Computed values

We ran DFT-LDA on C14H8Se2 (P2_1/c) and found that its calculated direct band gap is 2.346 eV.
We ran HSE06 hybrid DFT on SrMoS4 (I41/amd) (+3% biaxial strain in the (001) plane) and found that its calculated direct band gap is 2.029 eV, its reciprocal of the direction-averaged inverse hole effective mass is 1.899 mₑ, its strain-induced change in total energy is 5.109 meV/atom and its average in-plane normal stress (+ tensile, − compressive) is 0.955 GPa.